{"formula": "FeKGe2O6", "sg": "C2/c", "xc": "r2SCAN", "Neel temperature [K]": 30, "mean field temperature [K]": 138, "Curie Weiss temperature [K]": -185}
{"formula": "SrZnCrP2O8", "sg": "P-1", "xc": "r2SCAN+U", "Neel temperature [K]": 6.4}
{"formula": "ScMnN2", "sg": "C2/m", "xc": "r2SCAN", "Neel temperature [K]": 237, "mean field temperature [K]": 405, "magnon bandwidth [meV]": 60}
{"formula": "Co2Rb3F7", "sg": "I4/mmm", "xc": "r2SCAN+U", "Neel temperature [K]": 75, "mean field temperature [K]": 140, "Curie Weiss temperature [K]": -144, "magnon bandwidth [meV]": 24, "fastest magnon speed [km/s]": 9.8}